r2SCAN run on Pd4AlGa3 in Im-3m (remark: doubtful) finished: energy of mixing from PdAl and PdGa in the Pm-3m structure = 7.763 meV/atom
LDA run on Pd2AlGa in P4/mmm (remark: doubtful: it includes the strain energy of another functional's geometry) finished: energy of mixing from PdAl and PdGa in the Pm-3m structure = 6.013 meV/atom